DFT results

Within BEEF-vdW, hexagonal InHf$_5$(10-10) surface [No. 189] (4.7 Å film) (remark: doubtful: it includes the strain energy of another functional's geometry) is found to have a surface energy γ of 2.11 J/m^2.

Within r2SCAN+SOC, orthorhombic CsPSSe$_2$(110) surface [No. 71] (22.7 Å film) (remark: doubtful: it includes the strain energy of another functional's geometry) is found to have a surface energy γ of 0.08 J/m^2.

orthorhombic PbSr$_2$(001) surface [No. 62] (10.1 Å film) was studied in PBEsol, where its surface energy γ equals 0.56 J/m^2.

The (100) surface of Ir3Ni [I4/mmm] (5.6 Å film) was studied in r2SCAN, where its surface energy γ equals 2.98 J/m^2.

tetragonal InCu$_3$Se$_4$(100) surface [No. 121] (11.2 Å film) was studied in HSE06 (remark: doubtful: it includes the strain energy of another functional's geometry), where its surface energy γ equals 0.61 J/m^2.

monoclinic ZnCaTeO$_5$(110) surface [No. 15] (10.1 Å film) was studied in PBEsol+U (remark: doubtful: it includes the strain energy of another functional's geometry), where its surface energy γ equals 0.77 J/m^2.

tetragonal GaFeV(110) surface [No. 107] (10.0 Å film) was studied in PBEsol, where its surface energy γ equals 2.03 J/m^2.

Within r2SCAN+rVV10, the (11-20) surface of Rh3Co4 [R-3m] (6.5 Å film) is found to have a surface energy γ of 2.66 J/m^2.

Within SOGGA, trigonal SnPb$_5$S$_4$Se$_2$(10-10) surface [No. 164] (10.9 Å film) (remark: doubtful: it includes the strain energy of another functional's geometry) is found to have a surface energy γ of 0.44 J/m^2.

The (100) surface of AgHg2AlSe4 [I-42m] (9.0 Å film) was studied in PET-OMat-S (machine-learned potential), where its surface energy γ equals 0.23 J/m^2.

rhombohedral Zn$_2$HgS$_2$Se(11-20) surface [No. 160] (9.8 Å film) was studied in PBEsol, where its surface energy γ equals 0.22 J/m^2.

Within BEEF-vdW, orthorhombic TiZr$_2$N(100) surface [No. 71] (9.9 Å film) (remark: doubtful: it includes the strain energy of another functional's geometry) is found to have a surface energy γ of 2.21 J/m^2.

Within PET-OMat-S (machine-learned potential), the (11-20) surface of In4N3As [P3m1] (9.2 Å film) is found to have a surface energy γ of 0.59 J/m^2.

hexagonal Mg$_3$Ca(10-11) surface [No. 194] (15.7 Å film) was studied in PET-OMAD-S (machine-learned potential), where its surface energy γ equals 0.66 J/m^2.

tetragonal VMg$_4$O$_5$(001) surface [No. 87] (4.2 Å film) was studied in r2SCAN+D3(BJ)-ATM (remark: not the ground state), where its surface energy γ equals 1.32 J/m^2.

Within r2SCAN, cubic GaFeMn$_2$(110) surface (4.0 Å film) (remark: doubtful: it includes the strain energy of another functional's geometry) is found to have a surface energy γ of 1.46 J/m^2.